First-principles data

formula & symmetry & theory & calculated band gap [eV] \\
\hline
MgSnSiO5 & Cc, monoclinic & r2SCAN & 3.95 \\